Calculated properties

compound, case, theory, remark, result
"transfer of one hydrogen atom from (CH₃)₃CNH₂* to the surface, leaving CH₃C(CH₂)(CH₃)NH₂*, on Ru(0001) initially covered with 1.9 Cp rings/nm²", periodic surface cell of 1.59 square nanometres, harmonic transition-state theory on r2SCAN+rVV10//rev-vdW-DF2, "the same calculation in rev-vdW-DF2 missed its lab check on clean surfaces' barriers; any barrier to entering the layer is left out; may be too fast, as any rise to the separated fragments isn't counted", "log10 of the probability of reaction per impinging gas molecule at 300 °C, provided the layer does not block it 0.0"
the reaction MoH2Cp2* → MoH2(cyclo[CCHCHCHCH])(Cp)* + H* on Mo(321) precovered with 10.8 H per nm², 1.67 nm² cell, harmonic transition-state theory on RPBE//rev-vdW-DF2, "may be too fast, as any rise to the separated fragments isn't counted", "log10 of the probability of reaction per impinging gas molecule at 300 °C, provided the layer does not block it -5.2"
H₂O₂* → 2 OH* on CH₂CHCH₂-precovered Rh(111) (3.0 CH₂CHCH₂/nm²), periodic surface cell of 1.01 square nanometres, harmonic transition-state theory on rev-vdW-DF2, this method missed its lab check on clean surfaces' barriers; any barrier to entering the layer is left out, "log10 of the probability of reaction per impinging gas molecule at 300 °C, provided the layer does not block it 0.0"
reaction Ir(EtCp)(cod)* → Ir(cyclo[C(CHCH3)CHCHCHCH])(cod)* + H* on Ir(211) precovered with 7.7 NH per nm², "1.82 nm² cell, cod: 1,5-cyclooctadiene", harmonic transition-state theory on r2SCAN+rVV10//rev-vdW-DF2, "the same calculation in rev-vdW-DF2 missed its lab check on clean surfaces' barriers; may be too fast, as any rise to the separated fragments isn't counted", "log10 of the probability of reaction per impinging gas molecule at 300 °C, provided the layer does not block it -4.4"
the reaction Al(C2H5)3* → Al(C2H5)2* + C2H5* on Al/Ir-terminated IrAl(110) precovered with 2.9 PF3 per nm², 1.02 nm² cell, harmonic transition-state theory on optB88-vdW//rev-vdW-DF2, "the same calculation in rev-vdW-DF2 missed its lab check on clean surfaces' barriers; the barrier may be far too high, as the path may not begin at the reactant's lowest pose; the saddle has no imaginary mode on a rigid slab; may be too fast, as any rise to the separated fragments isn't counted", "log10 of the probability of reaction per impinging gas molecule at 300 °C, provided the layer does not block it -0.1"
reaction Sc(Me-amd)3* → Sc(Me-amd)2* + Me-amd* on Al/Sc-terminated Al3Sc(111) precovered with 2.0 Me-amd per nm², "2.03 nm² cell, Me-amd: N,N'-dimethylacetamidinate", harmonic transition-state theory on optB88-vdW//rev-vdW-DF2, "the same calculation in rev-vdW-DF2 missed its lab check on clean surfaces' barriers; the layer rearranges into a higher form than its reference, and a lower one may exist; any barrier to entering the layer is left out; may be too fast, as any rise to the separated fragments isn't counted", "log10 of the probability of reaction per impinging gas molecule at 300 °C, provided the layer does not block it -9.4"
the reaction H2* → 2 H* on Ru/Si-terminated CsCl-type RuSi(110) precovered with 8.2 Cl per nm², 0.97 nm² cell, harmonic transition-state theory on optB88-vdW//rev-vdW-DF2, the same calculation in rev-vdW-DF2 missed its lab check on clean surfaces' barriers; the layer has a lower arrangement that the search missed; the surface itself rearranges; the search may have missed a lower arrangement of the layer, "log10 of the probability of reaction per impinging gas molecule at 300 °C, provided the layer does not block it -7.7"
"MoO₂Cl₂(ads) → MoOCl₂(ads) + O(ads) on Mo₃Si(110) (Si termination, Si precoverage 8.9 nm⁻²)", periodic surface cell of 1.35 square nanometres, harmonic transition-state theory on r2SCAN+rVV10//rev-vdW-DF2, "the same calculation in rev-vdW-DF2 missed its lab check on clean surfaces' barriers; may be too fast, as any rise to the separated fragments isn't counted", log10 of the reactive sticking probability at 300 °C 0.0
the reaction SiH3N(CH3)2* → SiH2N(CH3)2* + H* on Si-terminated tetragonal WSi2(112) precovered with 9.6 CO per nm², 1.24 nm² cell, harmonic transition-state theory on optB88-vdW//rev-vdW-DF2, "the same calculation in rev-vdW-DF2 missed its lab check on clean surfaces' barriers; the layer has a lower arrangement that the search missed; the barrier may be far too high, as the path may not begin at the reactant's lowest pose; the saddle has no imaginary mode on a rigid slab; the surface itself rearranges; counts from the reactant's rearranged layer; the search may have missed a lower arrangement of the layer; may include a further rebuilding of the surface; the layer is metastable; any barrier to entering the layer is left out; may be too fast, as any rise to the separated fragments isn't counted", "log10 of the probability of reaction per impinging gas molecule at 300 °C, provided the layer does not block it -5.9"
"Si₃H₈(ads) → SiH₃SiHSiH₃(ads) + H(ads) on Si-terminated TaSi₂(101̄2), CH₃O-precovered at 7.9 nm⁻²", periodic surface cell of 1.53 square nanometres, harmonic transition-state theory on rev-vdW-DF2, "this method missed its lab check on clean surfaces' barriers; the layer has a lower arrangement that the search missed; the surface itself rearranges; counts from the reactant's rearranged layer; the top may be too high, as its layer is in a higher form than the reactant's; the search may have missed a lower arrangement of the layer; may include a further rebuilding of the surface; getting through the layer probably has a higher barrier; only an estimate, as no saddle converged; further bonds break past the saddle", "log10 of the probability of reaction per impinging gas molecule at 300 °C, provided the layer does not block it -16.0"
reaction AlCl3* → AlCl2* + Cl* on Al-terminated γ-TiAl(110) precovered with 6.6 I per nm², periodic surface cell of 1.37 square nanometres, harmonic transition-state theory on r2SCAN+rVV10//rev-vdW-DF2, "the same calculation in rev-vdW-DF2 missed its lab check on clean surfaces' barriers; the barrier may be far too high, as the path may not begin at the reactant's lowest pose; the surface itself rearranges; may include a further rebuilding of the surface; any barrier to entering the layer is left out; the slab's lower magnetic state isn't used; may be too fast, as any rise to the separated fragments isn't counted", "log10 of the probability of reaction per impinging gas molecule at 300 °C, provided the layer does not block it -5.6"